[optB86b-vdW] orthorhombic Ge5Si in Imm2: V/N = 23 A^3/atom
[DFT-r2SCAN] Sr2TiNbO6 in P4/mmm, -3% biaxial strain in the (001) plane: V/N = 12 A^3/atom
[DFT-r2SCAN] Ca2AuN in Fm-3m, at 5 GPa: electron effective mass = 0.16 mₑ
[DFT-PBEsol] tetragonal BaMn2Bi2 in I4/mmm (remark: doubtful: the gap is so narrow that the bands may be crossed or inverted): calculated band gap = 0.0 eV
[DFT-PBE] hexagonal Ni6MoSi6 in P6/mmm: cell length a = 4.877 Å, c = 7.523 Å, theoretical density = 6.607 g cm⁻³, average nearest-neighbour interatomic distance = 2.376 Å, shortest Ni–neighbor distance in the first coordination shell = 2.347 Å, d_max from Ni to its first coordination shell = 2.527 Å
[PET-OMat-S (machine-learned potential)] CuAu-ordered CuInSe2, +1% uniaxial strain along [001]: frequency of the lowest Γ-point optical mode (negative values denote imaginary frequencies) = 50.49 cm-1
[DFT-PBE] hexagonal ScMn2 in P6_3/mmc (remark: doubtful: it includes the strain energy of another functional's geometry): E_f = -0.1 eV atom⁻¹
[DFT-PBEsol] hexagonal ordered Ta0.5Nb0.5Co3 in P-6m2: V/N = 12 A^3/atom
[DFT-PBE] monoclinic ordered Ta0.5Nb0.5GeSi in Cm: E_f = -0.3 eV atom⁻¹
[HSE06@PBE] SnGeSSe, sheet, +1% uniaxial strain along a shortest lattice vector: calculated direct band gap = 1.542 eV
[DFT-PBEsol] LaRu3Si2 in P6/mmm: D(E) averaged from about 0.2 eV below to about 0.2 eV above EF = 0.894 states/eV per atom
[GFN1-xTB (tight binding)] trigonal ordered Sn0.125Ge0.75Si0.125 in P3m1, +3% uniaxial strain along [0001], other dimensions held: strain energy = 8.427 meV/atom, uniaxial stress (tension positive) = 3.490 GPa
[DFT-PBE] orthorhombic ordered Ba1.5Sr0.5ZrO4 in Amm2, +1.5% uniaxial strain along [001]: strain energy = 1.803 meV/atom, uniaxial stress (tension positive) = 2.167 GPa
[DFT-r2SCAN] marcasite FeS2, +1.6% uniaxial strain along [001] (remark: doubtful): electron effective mass = 0.98 mₑ
[rev-vdW-DF2] SnCdO2 in Cmc21: reciprocal of the direction-averaged inverse hole effective mass = 0.603 mₑ
[PBE+D3(BJ)] tetragonal PbSnO2 in P4mm: electron effective mass = 0.26 mₑ
[MACE-MPA-0 (machine-learned potential)] cubic FeRu in Pm-3m: K0 = 211 GPa
[DFT-PBE] orthorhombic MgNiF4 in Cmmm: highest spin moment of any atom = 1.663 μ_B
[PET-OMat-S (machine-learned potential)] orthorhombic Ru2Si in Pnma: E_f = -0.4 eV atom⁻¹
[PET-MAD-S 1.6 (machine-learned potential)] tetragonal Hf4TaN5 in I4/mmm: K0 = 239 GPa
[DFT-r2SCAN] sulvanite-type Cu3TaSe4: frequency of the lowest Γ-point optical mode (negative values denote imaginary frequencies) = 74.66 cm-1, average high-frequency dielectric constant = 6.580, direction-averaged n(0) = 2.565, birefringence (ne − no) = 0.000
[DFT-PBEsol] tetragonal Mn2HgTe3 in I-4m2, spins alternating (110) planes: highest spin moment of any atom = 4.018 μ_B, ΔE vs. FM start = -178.4 meV per Mn atom
[DFT-PBE] orthorhombic AlPb2TaO6 in Pmm2: V/N = 13 A^3/atom
[DFT-PBE] tetragonal ordered Hg0.5Zn0.5S0.5Te0.5 in P-4m2: elastic constant C44 = 12.46 GPa, ν_VRH = 0.361, longitudinal sound speed in the polycrystalline material = 3.219 km s⁻¹, vt (polycrystal) = 1.503 km s⁻¹, Debye temperature from elastic wave velocities = 166.0 K
[vdW-DF] orthorhombic NbWMo2S8 in Imm2: D(E) averaged from about 0.4 eV below to about 0.4 eV above EF = 0.242 states/eV per atom
[DFT-PBEsol] WMoSe4, sheet: electron affinity = 3.7 eV
[LAK] orthorhombic Nb3AsP2 in Fdd2 (remark: doubtful: it includes the strain energy of another functional's geometry): E − E(C2 ordering) = 4.508 meV/atom
[PBE+D3(BJ)] rhombohedral As3InS3Se3 in R3m (remark: doubtful: the gap is so narrow that the bands may be inverted): reciprocal of the direction-averaged inverse hole effective mass = 1.285 mₑ
[DFT-PBEsol] CsCdBr3 in P63/mmc, +1.8% shear strain between [11-20] and [1-100]: average nearest-neighbour interatomic distance = 2.970 Å, shortest Br–neighbor distance in the first coordination shell = 2.764 Å, d_max from Br to its first coordination shell = 2.774 Å
[LDA+SOC] orthorhombic ordered TaSi0.5Ge0.5 in Pmmm: calculated band gap = 0.0 eV
[MACE-MPA-0 (machine-learned potential)] orthorhombic Cu2InSb in Pmma: K0 = 69 GPa
[DFT (LDA)] MnZnAsF in P3m1, at 6 GPa: magnetic moment = 1.1 μ_B/atom